First-principles data

| compound | space group | case | functional | remark | result |
|---|---|---|---|---|---|
| gas-phase dissociative electron attachment e⁻ + As(OMe)2 → As(OMe) + OCH3⁻ | - | - | B2GP-PLYP-D3(BJ)//ωB97X-D3(BJ) | not checked against measurements | thermochemical threshold at 0 K 1.54 eV |
| bare Cu(111) | - | ordered monolayer of the phosphonic acid C2H7O3P (R-PO(OH)2 → RPO3H* + ½ H2, R = ethyl) | optB88-vdW on rev-vdW-DF2 geometries | not checked against measurements; a small difference, which magnifies errors | incremental reaction energy per added molecule (3.64 → 4.55 nm⁻², negative if exothermic) -2.0 eV; incremental reaction energy per added molecule (4.55 → 5.21 nm⁻², negative if exothermic) -0.8 eV |
| BP | #216 | 30-degree Shockley partial, Burgers vector 1/6⟨112⟩, line along ⟨110⟩, glide plane (111), core structure: glide set, with its core atoms paired along the line, dipole array with cores 15 Å apart | r2SCAN | the same calculation in HSE06 missed its lab check | E_HOMO − E_VBM(bulk) over both dislocation cores, with bulk E_g = 1.42 eV 0.15 eV; E_LUMO − E_VBM(bulk), lowest over both cores (bulk E_g = 1.42 eV) 1.15 eV |
| lone Ru adatom at an A step (square microfacet) of Ru(0001), with Zn at every third step-edge site | - | - | transition-state theory on RPBE with PBEsol's prefactor | the same calculation in r2SCAN+rVV10 missed its lab check on barriers; the adatom is metastable, as it's lower once it enters or rearranges the surface; the added element's arrangement is assumed | downhill hop rate across the step edge, per path, 25 °C 0.00040 s⁻¹; downhill hop rate across the step edge, per path, 100 °C 0.59 s⁻¹; downhill hop rate across the step edge, per path, 250 °C 2500 s⁻¹; downhill hop rate across the step edge, per path, 400 °C 250000 s⁻¹ |
| gaseous C4H2⁺ | - | doublet, cation of: butadiyne | ωB97X-D3(BJ) | - | Hirshfeld (stockholder) charge of each CH group 0.39 e; Hirshfeld charge on each C atom that bears no H 0.11 e; spin population on each CH group (Hirshfeld) 0.40; Hirshfeld spin population on each C atom that bears no H 0.10 |
| the gas-phase reaction As(OEt)3 + H2O → As(OH)(OEt)2 + EtOH | - | - | ωB97M-V//PBE0-D3(BJ) | not checked against measurements | enthalpy of reaction at 298 K 1.0 kJ mol⁻¹; reaction Gibbs energy, Δ_rG, at T = 298 K and p = 1 bar -7 kJ mol⁻¹; reaction Gibbs energy, Δ_rG, at T = 500 K and p = 1 bar -15 kJ mol⁻¹; reaction Gibbs energy, Δ_rG, at T = 700 K and p = 1 bar -23 kJ mol⁻¹ |
| interstitial H in amorphous In-Ga-Zn-O with an In:Ga:Zn atomic ratio of 1:3:6 | - | independent structural model 2 with 154 atoms | HSE06 | a learned potential made the glass; not checked against measurements; the RPA puts such levels lower in energy | charge transition level ε(+1/-1) below the CBM using the lowest-energy site of each charge state (-1 state restricted to the hydride) -0.64 eV; (+1/-1) charge transition level below the conduction band minimum, between the most stable site of each charge state -0.40 eV |
| monoclinic HfO2 | P21/c | C on Hf's site, neutral, C relaxed off the site, like an interstitial beside a vacancy, 1e20 defects/cm³ | r²SCAN + T-matrix and Boltzmann transport | this method missed its lab check; the host's anharmonic force constants fit less well than usual | average phonon-defect scattering rate at 1.5 THz due to the mass difference only 0.86 ns⁻¹; average phonon-defect scattering rate at 2 THz due to the mass difference only 2.6 ns⁻¹; average phonon-defect scattering rate at 3 THz due to the mass difference only 14 ns⁻¹; average phonon-defect scattering rate at 4 THz due to the mass difference only 39 ns⁻¹; average phonon-defect scattering rate at 6 THz due to the mass difference only 52 ns⁻¹; average phonon-defect scattering rate at 8 THz due to the mass difference only 16 ns⁻¹ |
| scission of surface-bound Ir(CO)3 into surface-bound Ir(CO)2 and CO on the Al/Ir termination of IrAl(110) | - | - | rev-vdW-DF2 | this method puts whole depositions too far uphill | reaction energy for separately adsorbed reactants and products -0.51 eV |
| bare Si(001)-2×1 | - | band of the rock of SiH2 bonded to C and Ge (mixed with the rock of CH3 bonded to Si; one mode per cell) at the reacting site after the step SiH3CH3(g) → SiH2CH3* + H* (at the two atoms of one dimer (bare Si and bare Ge)), slab model with a cell area of 2.4 nm² | rev-vdW-DF2 | not checked against measurements; the product may have lower forms | out-of-plane IR intensity per cell 1.2 km/mol |
| Cu(acac)2(s) | - | molecular crystal in the P21/c structure, primitive cell of 2 formula units | r²SCAN+rVV10//rev-vdW-DF2 | the same calculation in rev-vdW-DF2 missed its lab check on differences between like compounds; melting and decomposition are ignored; a very soft mode may overstate the entropy and pressure | decadic logarithm of the saturation pressure p_sat in Pa at 25 °C -6.6; decadic logarithm of the saturation pressure p_sat in Pa at 100 °C -1.8; decadic logarithm of the saturation pressure p_sat in Pa at 150 °C 0.4; decadic logarithm of the saturation pressure p_sat in Pa at 200 °C 2.2; T_sub(P_vap = 1 Torr) 471 K |
| F atom elimination from CF3CH2OH upon gas-phase electron capture to leave the CF2CH2OH⁻ anion | - | parent molecule: 2,2,2-trifluoroethanol | CCSD(T)//ωB97X-D3(BJ) | not checked against measurements | thermochemical threshold at 0 K 4.23 eV |
| O2 adsorbed on Rh(211) | - | - | optB88-vdW//rev-vdW-DF2 | the same calculation in rev-vdW-DF2 missed its lab check; some starts fell apart, so it may be short-lived | adsorption energy (negative values indicate binding) -2.24 eV; formation energy w.r.t. H2O(g) + H2(g) 2.53 eV |
| a 4-atom Ir cluster on graphene | - | lowest form found, unreacted with the surface | rev-vdW-DF2 | the same calculation in r2SCAN+rVV10 missed its lab check | cluster binding energy per atom vs. separated adatoms on the surface (positive = bound) 2.54 eV; E_(N−1) + E_1 − E_N (adsorbed clusters and isolated adatom) 3.78 eV; E_f/atom, referenced to the bulk metal 3.65 eV; cluster binding energy per atom with respect to atoms in vacuum (> 0 if bound) 4.06 eV; dissociation energy into adsorbed 2-atom and 2-atom clusters 3.58 eV |
| bare W(110) | - | reaction [I]* + HfCp(NMe2)3 → NMe2* + [I]Hf(C5H5)(NMe2)2 (HfCp(NMe2)3 = (cyclopentadienyl)tris(dimethylamido)hafnium) at a full inhibitor layer of iodoethane (bound by EtI → C2H4* + I* + ½ H2; 2.7 per nm²), 1.48 nm² cell, gas at 10 Pa | transition-state theory on rev-vdW-DF2//r²SCAN+rVV10 | not checked against measurements; with estimated vibrations | log10 of the net turnover frequency in s⁻¹ at 150 °C, neglecting competing reactions -20.9; log10 of the net turnover frequency in s⁻¹ at 250 °C, neglecting competing reactions -18.3; log10 of the net turnover frequency in s⁻¹ at 350 °C, neglecting competing reactions -16.5 |
| the gas-phase dissociative ionization e⁻ + Rh(iPr-amd)(CO) → Rh(iPr-amd)⁺ + CO + 2 e⁻ | - | iPr-amd: N,N'-diisopropylacetamidinato | PBE0-D3(BJ)//ωB97X-D3(BJ) | not checked against measurements | thermochemical threshold at 0 K 8.48 eV |
| gaseous RuCpH⁻ | - | doublet, anion of: (cyclopentadienyl)hydridoruthenium | PBE0-D3(BJ)//ωB97X-D3(BJ) | a ground state's spin is unsure | E_elec(S = 3/2) − E_elec(S = 1/2) 0.03 eV |
| SrZn2 | #74 | r²SCAN meta-GGA geometry, axes labelled b, c, a from longest to shortest | HSE06 + Boltzmann transport with a constant mean free path | the same calculation in r2SCAN missed its lab check; a component's sign depends on the scattering that is assumed | weak-field ordinary Hall coefficient at 295 K with the magnetic field along the a axis -2.63 ×10⁻¹⁰ m³/C; ordinary Hall coefficient R_0 at 295 K in a weak field parallel to b (negative for electron-like carriers) -0.058 ×10⁻¹⁰ m³/C; normal Hall coefficient at 295 K in a weak magnetic field parallel to c (negative for n-type conduction) 3.25 ×10⁻¹⁰ m³/C; directional mean of the ordinary Hall coefficient for ω_cτ ≪ 1 at 295 K (R_H < 0 for electrons) 0.188 ×10⁻¹⁰ m³/C |
| m-ZrO2 | - | indium-on-zirconium substitution (In_Zr), q = -1, defect density 1×10²⁰ cm⁻³, without phonon-carrier scattering, orientational average | r²SCAN + T-matrix and Boltzmann transport | this method missed its lab check on dopants that give free carriers; the defect's scattering is probably a little low; the host's anharmonic force constants fit less well than usual | κ_L (300 K, boundary MFP 20 nm) 4.95 W m-1 K-1; κ_L (300 K, boundary MFP 100 nm) 7.20 W m-1 K-1; κ_L (300 K, boundary MFP 1000 nm) 9.37 W m-1 K-1 |
| monoclinic Ga2O3 | - | gold-on-gallium substitution (Au_Ga), octahedrally coordinated Ga site, q = +2, defect density 1e20 cm⁻³, without phonon-carrier scattering | r²SCAN + T-matrix and Boltzmann transport | this method missed its lab check on dopants that give free carriers; the defect's scattering is probably a little low; the longest shear waves are probably too slow | mean phonon-defect scattering rate τ⁻¹ at a frequency of 1 THz 0.57 ns⁻¹ |
| ZrO2 in the polar orthorhombic Pca2_1 structure with Y replacing 6.25% and Gd replacing 6.25% of the cations, charge-balanced by vacancies on 3.12% of the O sites | - | zero stress, one Zr28Y2Gd2O62 special quasirandom structure (SQS) | HSE06 | a more distorted form of the stress-free polar phase is lower | mean strain-clamped static permittivity, electronic plus ionic 25.4; ε_a at fixed strain (static, long axis) 20.5; low-frequency dielectric constant along [010], clamped cell 25.6; static dielectric tensor component ε_33 at fixed strain, with 3 along the polar axis c 30.3 |
| wurtzite AlN | P63mc | Hg on Al's site, net spin 1 μB at charge 0 and 0 μB at charge -1 | HSE06 | from an extrapolated curve; such barriers missed their lab check, and real ones can be far lower | E_b,p (classical, CC diagram, q = -1 before capture) 0.23 eV |
| CF on hydroxylated α-quartz SiO2(0001) with 9.7 geminal (Q2) silanols per nm² | - | coverage 0.70 per nm², reacted: CHOF (with OH from the surface, on Si) | HSE06-D3//r²SCAN+rVV10 | the same calculation in r2SCAN+rVV10 missed its lab check; other products may be lower | adsorption energy of the reacted state relative to the gas-phase molecule (negative if exothermic) -1.85 eV |
| amorphous indium gallium zinc oxide with an atomic ratio of In:Ga:Zn = 3:1:1 | - | O atom (of those within 4 Å) whose 1s level changes most at an O vacancy (charge +2) | LAK with a full core hole on r²SCAN geometries | such values missed their lab check; a learned potential made the glass; some sites aren't minima in HSE06; some sites include a lasting rearrangement of the glass | E_onset(defect) − E_onset(defect-free) for the O K edge of the same atom, averaged over 16 sites -0.16 eV; shift in the O K-edge onset energy relative to the same atom in the defect-free structure, lowest value among 16 sites -0.78 eV; highest value over 16 sites of the oxygen K-edge X-ray absorption onset shift, referenced to the same atom without the defect 0.34 eV; standard deviation (1σ) of the O K-edge absorption onset shift over 16 sites 0.33 eV; O K-edge XAS onset shift vs. the same atom without the defect (mean of the 3 sites with 2 In and 1 Ga nearest neighbors) 0.01 eV; shift of the onset of the O K-edge absorption (relative to the same atom without the defect, mean over the 3 sites where it's bonded to 3 In) -0.20 eV |
| RhSi | Pnma | (100) surface, outer planes as cut: Rh2/Si/Si/Rh2 at depths of 0.0/1.0/1.8/2.8 Å, axes: 5.6 × 3.1 × 6.4 Å | optB88-vdW//rev-vdW-DF2 | not checked against measurements | work function Φ 4.79 eV |
| CoSi2 | Fm-3m | free-standing 0.6 nm diameter [100] nanowire, 12 atoms per repeat, as Co4Si8 | r2SCAN | not checked against measurements; partly reconstructed from the ideal cut; magnetic here, unlike the bulk, perhaps spuriously | E − E_bulk per atom at 0 K 1.121 eV per atom; surface excess energy based on nominal area at 0 K 2.15 J/m^2 |
| amorphous indium gallium zinc oxide with an atomic ratio of In:Ga:Zn = 5:1:3 | - | O atom (bonded to 2 In and 2 Zn; 3.69 Å from the defect) at an O vacancy (charge +2; the missing O was bonded to 2 In and 1 Zn; nearest metals Zn at 2.0 Å, In at 2.4 Å, In at 2.5 Å, In at 3.4 Å and In at 3.5 Å) | r2SCAN | such values missed their lab check; a learned potential made the glass | ¹⁷O quadrupolar coupling constant C_Q -3.89 MHz; electric-field-gradient (EFG) asymmetry η 0.34 |
| H2S adsorbed on β-Si3N4(0001) with 6.0 F and 6.0 NH per nm² | - | coverage 0.67 per nm², intact | rev-vdW-DF2//r²SCAN+rVV10 | not checked against measurements | E_ads (negative for stable adsorption) -0.27 eV |
| tetragonal GeO2 | - | chlorine-on-oxygen substitution (Cl_O), charge state +1 | HSE06 | rough, as an atom is too loosely held to be harmonic | bond-stretching force constant k between Cl and its nearest Ge neighbor 9.7 eV/Å²; Cl–Ge stretching force constant for the 2nd to 3rd nearest Ge atoms 10.7 eV/Å² |
| a 5-atom Pt cluster on Al(111) | - | lowest form found, unreacted with the surface | PBEsol | the same calculation in r2SCAN+rVV10 missed its lab check; a larger cell may hold a lower, longer shape; rests on an intact structure that is metastable against reacting with the surface; the program warned about an electronic state | cluster binding energy per atom with respect to atoms in vacuum (> 0 if bound) 6.92 eV |
| H abstraction from CH3OH* to give CH2OH* and H* on Mo(110) bearing 1.7 PhEt per nm² | - | 1.75 nm² cell, PhEt: ethylbenzene | RPBE//rev-vdW-DF2 | the search may have missed a lower arrangement of the layer; the clean surface's cell may differ in width | E_TS(covered) − E_TS(clean), both relative to the gas phase 0.38 eV |
| amorphous InGaZnO4 (cooled at 3 K/ps) | - | O atom (bonded to 1 In, 1 Ga and 2 Zn; to 1 In, 1 Ga and 1 Zn without the defect; 2.53 Å from the defect) at interstitial H (charge -1; as a hydroxyl; nearest metals Zn at 2.3 Å, Zn at 2.5 Å, In at 2.6 Å, In at 2.6 Å and Ga at 3.0 Å) | LAK on r²SCAN geometries | such values missed their lab check; a learned potential made the glass; it may ionize in a larger cell; metals trap two of the electrons, and in HSE06 such forms are almost never as stable as charge +1 | ¹⁷O quadrupolar coupling constant C_Q -1.91 MHz |